With r2SCAN+rVV10, we obtain for ordered In0.5Al0.5O in #166 a modulus of elasticity in shear of 103 GPa and a Young's modulus of 258 GPa.
With r2SCAN, we obtain for Li4MgPd4Ga in Cmmm a modulus of elasticity in shear of 31 GPa and a Young's modulus of 76 GPa.
Calculations on CsCl-type RuSi in Pm-3m with r2SCAN yield a modulus of elasticity in shear of 119 GPa and a Young's modulus of 313 GPa.
Calculations on Ta2TiSi6 in #180 with r2SCAN+rVV10 yield a modulus of elasticity in shear of 154 GPa and a Young's modulus of 362 GPa.
Calculations on Sc10Mg3N12 in #146 with r2SCAN yield a modulus of elasticity in shear of 129 GPa and a Young's modulus of 310 GPa.
Calculations on Mg2Cu3Ge in P63/mmc with r2SCAN yield a modulus of elasticity in shear of 62 GPa and a Young's modulus of 155 GPa.
Calculations on chromium diselenide in #227 with r2SCAN+rVV10 yield a modulus of elasticity in shear of 14 GPa and a Young's modulus of 38 GPa.
Calculations on WLa2O6 in #190 with r2SCAN+U yield a modulus of elasticity in shear of 55 GPa and a Young's modulus of 144 GPa.
With r2SCAN, we obtain for Hf6N7 in #164 a modulus of elasticity in shear of 121 GPa and a Young's modulus of 314 GPa.
Calculations on Be3Cu2O5 in #119 with r2SCAN+U yield a modulus of elasticity in shear of 61 GPa and a Young's modulus of 166 GPa.
With r2SCAN+rVV10, we obtain for Ho2SrTe4 in #62 a modulus of elasticity in shear of 22 GPa and a Young's modulus of 58 GPa.
Calculations on Mo8IrSc7O32 in #12 with r2SCAN yield a modulus of elasticity in shear of 95 GPa and a Young's modulus of 249 GPa.
Calculations on SnHfO4 in #18 with r2SCAN yield a modulus of elasticity in shear of 82 GPa and a Young's modulus of 214 GPa.
With r2SCAN+rVV10, we obtain for LiCd2InSe2S2 in Pmc21 a modulus of elasticity in shear of 15 GPa and a Young's modulus of 40 GPa.
With r2SCAN+U+rVV10, we obtain for Sr3CuO2(O2)2 in P21/c a modulus of elasticity in shear of 39 GPa and a Young's modulus of 102 GPa.
With r2SCAN, we obtain for TiFe2BiLa2Ca2CsO12 in #2 a modulus of elasticity in shear of 31 GPa and a Young's modulus of 76 GPa.
With r2SCAN, we obtain for titanite-type CaSi2O5 a modulus of elasticity in shear of 77 GPa and a Young's modulus of 201 GPa.
With r2SCAN+rVV10, we obtain for Tl2Bi2SnO6 in P-3 a modulus of elasticity in shear of 23 GPa and a Young's modulus of 58 GPa.
Calculations on Pb2Y7Bi6CdTe24 in R3m with r2SCAN+rVV10 yield a modulus of elasticity in shear of 10 GPa and a Young's modulus of 27 GPa.
Calculations on BeGe20Si10N40 in #6 with r2SCAN yield a modulus of elasticity in shear of 104 GPa and a Young's modulus of 267 GPa.
Calculations on double perovskite InSr2SbO6 with r2SCAN yield a modulus of elasticity in shear of 76 GPa and a Young's modulus of 195 GPa.
Calculations on 2H-barium manganese trioxide in #194 with r2SCAN yield a modulus of elasticity in shear of 29 GPa and a Young's modulus of 78 GPa.
Calculations on NaLiMgSiTe4 in Pc with r2SCAN+rVV10 yield a modulus of elasticity in shear of 8 GPa and a Young's modulus of 22 GPa.
Calculations on Zn4GeTe5 in P3m1 with r2SCAN+rVV10 yield a modulus of elasticity in shear of 25 GPa and a Young's modulus of 65 GPa.